Simulation summary

- Fe3Co14Ni6B6 (R-3m): r²SCAN magnetization M 1.1 μB/atom
- TiSn₄O₁₀ (P-1, triclinic): HSE06 magnetization M 0.0 μB/atom
- GdZr₂N₃ (P-3m1, trigonal): r²SCAN magnetization M 0.0 μB/atom
- LiSr3AlSb2Se2 (P2/m): r²SCAN magnetization M 0.0 μB/atom